Computed values

wurtzite SiGe by HSE06@PBE => calculated band gap Eg 0.96 eV [experimental value: Si0.5Ge0.5 (alloy, amorphous): optical gap 1.43 eV (film, hydrogenated a-Si,Ge:H, about 50 at.% Ge, magnetron sputtered, Tauc plot)]
Si3GeN4SeO (space group P1), +1.5% biaxial strain in the (100) plane, other dimensions held by PBE+D3(BJ) => calculated band gap Eg 3.50 eV
TaC (space group P-62m), on the lattice of TaN by r2SCAN+SOC => calculated band gap Eg 0.00 eV
Rb3NbSe4 (space group I-42m) by HSE06@PBE => calculated band gap Eg 3.15 eV
AuGaPAs (space group R3m) by PBE => calculated band gap Eg 0.00 eV
SnGeO4 (space group Pmn21) by HSE06@PBE => calculated band gap Eg 2.37 eV
AlBNP (space group P-6m2), -1% uniaxial strain along [11-20] by HSE06@PBE => calculated band gap Eg 0.44 eV
HfTi3N2 (space group Amm2), +1% biaxial strain in the (010) plane, other dimensions held by PBEsol => calculated band gap Eg 0.00 eV
In4PAs3 (space group Fmm2) by HSE06 => calculated band gap Eg 0.91 eV
Pb2BiNbO6 (space group Amm2), on the lattice of Ba2BiNbO6 by HSE06@PBE => calculated band gap Eg 2.39 eV
La-123 (space group Pmmm), +1% uniaxial strain along [001] by PBEsol => calculated band gap Eg 0.00 eV
KLiNb2O6 (space group C2), +2.4% biaxial strain in the (001) plane by HSE06@PBE => calculated band gap Eg 5.31 eV
Sn3S2Se (space group C2/m), -2% uniaxial strain along [001] by HSE06@PBE => calculated band gap Eg 0.44 eV
Cd7S6Se (space group R3m) by rSCAN => calculated band gap Eg 1.07 eV
Zr6CN3 (space group R3), +0.75% uniaxial strain along [0001] by PBE => calculated band gap Eg 0.00 eV
VTiCN (space group P4/mmm), -1% uniaxial strain along [001] by PBEsol => calculated band gap Eg 0.00 eV
MoSeTe (space group P3m1) by SCAN (remark: doubtful: the gap is so narrow that the bands may be crossed or inverted) => calculated band gap Eg 0.07 eV
MoOS (space group F-43m), +1.8% shear strain between [001] and [110] by SCAN => calculated band gap Eg 0.90 eV
KLaHf2O6 (space group I-42m), +3% uniaxial strain along [001], other dimensions held by HSE06@PBE => calculated band gap Eg 6.03 eV
BaPbHf2O6 (space group Cm) by GW (G0W0@PBE) (remark: doubtful: the step to a band edge, which was taken from another method's bands, may not hold here) => calculated band gap Eg 4.45 eV
In4Al2B2Sb3As5 (space group Amm2) by r2SCAN+rVV10 (remark: doubtful: the gap is so narrow that the bands may be crossed or inverted) => calculated band gap Eg 0.07 eV
NiZrF6 (space group Fm-3m) by B3LYP => calculated band gap Eg 6.03 eV
titanium aluminide (space group P-6m2), +0.8% biaxial strain in the (11-20) plane by LDA => calculated band gap Eg 0.00 eV [experimental value: unstrained TiAl (phase not stated): band gap 0 eV (metallic, no gap)]
InAl2BP4 (space group P3m1), +1.5% uniaxial strain along [0001] by GW (G0W0@PBE) => calculated band gap Eg 0.84 eV